Simulation summary

When HgZnMgO₃ (P2/m, No. 10) (+1% uniaxial strain along [001]) is calculated with PBEsol (remark: doubtful), the mean electronic relative permittivity is 6.375 and the long-wavelength refractive index (mean over directions) is 2.525. We ran r2SCAN+D3(BJ) on Na₂H₂S (C2/c, No. 15) and found that its mean electronic relative permittivity is 3.343 and its long-wavelength refractive index (mean over directions) is 1.828. We ran PBEsol on SnCaK₂GeS₄ (Cm, No. 8) (remark: doubtful) and found that its mean electronic relative permittivity is 6.984 and its long-wavelength refractive index (mean over directions) is 2.643. We ran PBEsol on MgBe2SeS2 (Cc) and found that its mean electronic relative permittivity is 5.255 and its long-wavelength refractive index (mean over directions) is 2.292. We ran r²SCAN on PbSrBr₃Cl (Pmm2, No. 25) and found that its mean electronic relative permittivity is 3.880 and its long-wavelength refractive index (mean over directions) is 1.970. We ran PBEsol on CuLuSrSe₂S (Cmc2₁, No. 36) (remark: doubtful) and found that its mean electronic relative permittivity is 7.558 and its long-wavelength refractive index (mean over directions) is 2.749. We ran PBEsol on Zn₄HgS₄Se (Imm2, No. 44) (remark: doubtful) and found that its mean electronic relative permittivity is 7.173, its mean lattice thermal conductivity at 300 K is 3.812 W/(m K), its mean lattice thermal conductivity at 300 K with a single isotope of each element is 3.936 W/(m K) and its long-wavelength refractive index (mean over directions) is 2.678. We ran r²SCAN on GaAl3P3Sb (Pmm2) (on the lattice of GaAl3P3As) (remark: doubtful) and found that its mean electronic relative permittivity is 8.617 and its long-wavelength refractive index (mean over directions) is 2.936. We ran r2SCAN+D3(BJ)-ATM on Nb₂CaO₆ (C2/m, No. 12) and found that its mean electronic relative permittivity is 3.962 and its long-wavelength refractive index (mean over directions) is 1.990. As measured, Nb2CaO6 (fersmite, Pbcn) has a refractive index of 2.07 (at 589 nm, least principal value, natural mineral, about 6 wt% rare-earth oxides and 2 wt% TiO2). When BeZn3SeS3 (Pmm2) is calculated with r2SCAN+D3(BJ), the mean electronic relative permittivity is 5.523 and the long-wavelength refractive index (mean over directions) is 2.350. When Mg2CdZnTe4 (Pmm2) is calculated with PBEsol, the mean electronic relative permittivity is 7.090 and the long-wavelength refractive index (mean over directions) is 2.663. When InRb₂CsCl₄ (P2/m, No. 10) is calculated with r²SCAN, the mean electronic relative permittivity is 2.704 and the long-wavelength refractive index (mean over directions) is 1.644. We ran PBEsol on KAgGa2S4 (I-42m) (remark: doubtful) and found that its mean electronic relative permittivity is 5.989 and its long-wavelength refractive index (mean over directions) is 2.447. When CaBaH₂O₂At₂ (Cm, No. 8) is calculated with PBEsol, the mean electronic relative permittivity is 3.973 and the long-wavelength refractive index (mean over directions) is 1.993. We ran r²SCAN on HgRb₂Br₃Cl (Cm, No. 8) and found that its mean electronic relative permittivity is 3.130 and its long-wavelength refractive index (mean over directions) is 1.769. When CdZn₂MgTe₄ (Pm, No. 6) is calculated with PBEsol (remark: doubtful), the mean electronic relative permittivity is 8.147 and the long-wavelength refractive index (mean over directions) is 2.854.